orthorhombic CaIn6Sn5 (Immm) by r2SCAN => absorption of a small sphere in water (400 to 700 nm) 5.3 μm²/μm³, absorption of a small sphere in water (700 to 1350 nm) 1.7 μm²/μm³
orthorhombic AmZn3P3 (Cmcm) by r2SCAN => sizes of spin moments (with spin-orbit coupling, Am) 5.80 μB
triclinic KCrSn2Br8 (P-1) by r²SCAN+U+rVV10 => effective density of valence states at 300 K 1.7e+20 per cm³, distance to the next valence band of its spin 0.18 eV, distance to the valence top of the other spin 0.00 eV
orthorhombic Sr2Pd3Ge5 (Ibam) by r2SCAN => energy of formation -0.6 eV/atom